1. SiMe3Cl adsorbed on GaAs(100)-(2×2), ending in As-S pairs, coverage 0.78 per nm², intact: r²SCAN+rVV10 shortest non-bonded adsorbate Cl to surface Ga distance 3.45 Å, largest change in silicon-chlorine bond length on adsorption 0.029 Å